Calculated properties

## Ir(111), with a quarter layer of O in fcc hollows (2×2), surface Ir atom (bonded to 9 Ir, and to Br of the adsorbate; 1.2 Å below the adsorbate-free surface's top heavy atom) beside adsorbed atomic Br, coverage 0.98 per nm²
PBEsol ΔSCF on r2SCAN+rVV10 geometries results
Ir 4f7/2 BE (vs. E$_F$, one-point calibration to experiment): 60.53 eV
Ir 4f7/2 core-level shift with respect to the substrate line: -0.28 eV